Simulation summary

With HSE06, we obtain for ordered Sr0.5Ca0.5F2 [#123] (-1% biaxial strain in the (001) plane) a m_e* of 0.56 mₑ.

Calculations on Nb2TaCN2 [#156] (on the lattice of TaW2CN2) with LDA yield a density of states N(E) averaged over approximately E_F ± 0.2 eV of 0.378 states/eV per atom.

Calculations on BiScSrBaO6 [#146] with PBEsol yield a m_e* of 0.60 mₑ.

With HSE03+SOC, we obtain for Y2Ag2MgGa2 [P1] (Cm order) (remark: doubtful: it includes the strain energy of another functional's geometry) a relative energy vs. C2/m ordering of 35.93 meV atom⁻¹.